Calculated properties

Calculations on Na on Al's site in wurtzite AlN [P63mc] (in its lowest form at each charge) with r2SCAN (remark: not checked against measurements) yield a minimum principal component of the elastic dipole tensor for q = 0 (positive = expansive) of 11.8 eV, a P2 (q = 0), elastic dipole tensor eigenvalue with P1 ≤ P2 ≤ P3 (positive for expansion) of 12.5 eV and a highest principal component of the elastic dipole tensor, P_max (charge state 0, positive for expansion of the host) of 12.9 eV.
Calculations on the gas-phase dissociative electron attachment e⁻ + SiBrI2 → SiI2⁻ + Br with PBE0-D3(BJ)//ωB97X-D3(BJ) (remark: not checked against measurements) yield a reaction threshold energy from thermochemistry at 0 K of 0.59 eV.
Calculations on the etch step (*CH2)SiF2(CH3) + HCl(g) → *CH3 + SiClF2(CH3)(g) (HCl breaking the last Si-C back bond) on α-cristobalite SiO2 cut along the (101) plane and hydroxylated to 4.9 Q³ Si–OH groups per nm² (periodic slab with a lateral area of 1.63 nm²) with rev-vdW-DF2//r²SCAN+rVV10 (remark: not checked against measurements) yield an initial-state adsorption energy Ead (negative for binding) of -0.44 eV, a ΔE (separated reactants → separated products) of -0.60 eV, a ΔE_rxn from isolated reactants to adsorbed products (before desorption) of -0.98 eV and a desorption energy of the gas-phase product of 0.38 eV.
With optB88-vdW//rev-vdW-DF2, we obtain for the bond scission of adsorbed (CH3)3CNH2 that gives CH3C(CH2)(CH3)NH2* and H* on rhodium (111) (remark: the same calculation in rev-vdW-DF2 missed its lab check) an activation barrier relative to the adsorbed reactant of 0.75 eV and an apparent activation energy relative to the gas-phase reactant of -0.75 eV.